First-principles data

r2SCAN predicts that a Li-on-Hf substitution in cubic CHf (Fm-3m) (remark: not checked against measurements) has a solution energy (against bulk Li and bulk Hf) of 6.30 eV.
RPBE//rev-vdW-DF2 gives SiH3CH3* → SiH2CH3* + H* on the Si-terminated tetragonal WSi2(112) surface with 4.8 CH3/nm² preadsorbed (surface cell area 1.24 nm²) (remark: the surface itself rearranges; the layer rearranges into a higher form than its reference, and a lower one may exist; the barrier may be too low, as DFT didn't follow the whole path; DFT didn't follow the whole path; it binds differently on the clean surface) an energy of the transition state less that on the clean surface, both relative to the gas of 1.30 eV.
PBEsol gives perovskite SrTiO3 with 6 Sr replaced by Pb in a supercell of 8 formula units (single quasirandom supercell, fully relaxed at zero pressure, P4mm phase, pseudocubic lattice parameters a ≤ b ≤ c) (remark: the same calculation in PBEsol on the r2SCAN+rVV10 structure missed its lab check) an optical permittivity along a of 7.07, an optical permittivity along b of 7.07 and an optical permittivity along c of 6.47.
r2SCAN predicts that an O atom (bonded to 3 In and 1 Zn; 3.31 Å from the defect) at interstitial H (charge -1; as H on metal; nearest metals Ga at 1.8 Å, In at 1.9 Å, Zn at 3.0 Å, In at 3.4 Å and In at 3.4 Å) in amorphous phase of In-Ga-Zn-O with 3:1:1 cation stoichiometry (remark: not checked against measurements; a learned potential made the glass; usually not the lowest form at this charge; without the cell's charged background, about 0.2 eV higher per unit of positive charge; with the core hole its sign may differ) has an initial-state O 1s binding-energy shift (relative to its element's mean in the defect-free film) of -0.02 eV and an initial-state O 1s binding-energy shift (relative to the same atom without the defect) of 0.09 eV.